[r2SCAN] triclinic Cs2HgCd3Te5 [P-1]: mean atomic volume = 40.7 Å^3/atom
[r2SCAN] monoclinic Pt2P2S3 [C2/c]: ΔHf = -0.51 eV per atom